formula	space group	theory	modulus of rigidity [GPa]	Young's modulus [GPa]
tetragonal Gd2O2Se	I4/mmm, tetragonal	DFT-r2SCAN	31	82
LaIrO3	Pnma	DFT-r2SCAN	55	151
orthorhombic NaH2PO4	Fdd2, orthorhombic	DFT-r2SCAN	23	57
BeSiN2	Pmc21	DFT-r2SCAN	192	456